Computed values

- Si (space group Fd-3m), cleavage through a sheet of Te on Si sites in the (111) plane, 1.95 Te per nm² or 1 per 4 primitive cells of the plane, neutral cell, cut between atomic planes 2.36 Å apart: DFT (r2SCAN) rigid separation energy (rigidly separated, far apart) 2.362 J/m²